1. Cd3AsBi (Cmme): PET-MAD-S 1.6 (machine-learned potential) lowest zone-center optical phonon frequency (negative if imaginary) -51.73 cm-1
2. LaYTa2O8 (P2), +1.6% uniaxial strain along [001]: DFT (PBEsol) cell length a 5.178 Å, unit-cell edge length b 5.521 Å, length of lattice vector c 5.465 Å, ρ 7.691 g/cc, average nearest-neighbour interatomic distance 1.996 Å, shortest bond length from Y to its first coordination sphere 2.300 Å
3. baddeleyite titanium dioxide: HSE03 calculated Eg^dir 3.553 eV [expt.: TiO2 (anatase, I41/amd): smallest direct gap = 3.5 eV]
4. Sn2Ni5Pd (Pmm2), [100]–[010] shear strain: +6.75%: MACE-MPA-0 (machine-learned potential) energy relative to the unstrained structure 11.39 meV per atom, shear stress 3.888 GPa